First-principles data

Formula & Space group & Functional & Remark & net spin moment [Bohr magnetons per atom] \\
\hline
Pd6FeMn & P4/mmm & r2SCAN & - & 1.16 \\
alpha-zirconium sulphate & - & r2SCAN+rVV10 & - & 0.00 \\
ScZrAs2 & I41/amd & r2SCAN & - & 0.00 \\
BiY3Te2 & C2/m & r2SCAN & - & 0.00 \\
Ti4YN5 & I4/m & r2SCAN & - & 0.00 \\
SnMnSb2O8 & Cmmm & r2SCAN & - & 0.00 \\
Hf2Se3 & Cc & r2SCAN+rVV10 & - & 0.00 \\
OsMnSc & Imma & r2SCAN & - & 0.00 \\
NiTbGe3 & Cmmm & r2SCAN & 4f moments left out & 0.00 \\
In2SiTe & I-42d & HSE06 & - & 0.00 \\
sulvanite-type copper niobium sulfide & P-43m & B3LYP & - & 0.00 \\
In36AgTe17Se18 & Cm & r2SCAN+rVV10 & - & 0.00 \\
Al8InAg7S16 & I-4 & r2SCAN & - & 0.00 \\
Ag16GeSi7S24 & P1 & r2SCANh & - & 0.00 \\
ilmenite-type MnZnO3 & - & r2SCAN & the magnetic order is undecided & 0.60 \\
InW2 & P-3m1 & r2SCAN & - & 0.00 \\
Pd2In & Pnma & r2SCAN & - & 0.00 \\
Ga2Cu2Se3S & C2 & r2SCAN+rVV10 & - & 0.00 \\
Cu2InAlSe3S & P1 & r2SCAN+rVV10 & - & 0.00 \\
insizwaite (platinum dibismuthide) & - & r2SCAN & - & 0.00 \\
AlCd2AgTe4 & I-42m & r2SCAN+rVV10 & - & 0.00 \\
Ga3MgTb & Cmcm & r2SCAN & 4f moments left out & 0.00 \\
BiScSe3 & P21/m & r2SCAN & - & 0.00 \\
Ca2Nb2O7 & Fd-3m & r2SCAN+rVV10 & - & 0.00 \\
trirutile zinc antimonate & - & HSE06 & - & 0.00 \\
Dy3Sb2Te & Immm & r2SCAN+rVV10 & 4f moments left out & 0.00 \\
Cd2SeS & I-42d & HSE06+D3 & - & 0.00 \\
stannite CZGS & - & HSE06 & - & 0.00 \\
NiV2O6 (nickel metavanadate) & P-1 & r2SCAN+U & the magnetic order is undecided & 0.22 \\
Zn2GeSiN4 & P2_1 & r2SCAN & - & 0.00 \\
SmCrO4Cl & C2/m & r2SCAN+rVV10 & 4f moments left out & 0.00 \\
CaGa2O4 (calcium gallate) & Pna2_1 & r2SCAN & - & 0.00 \\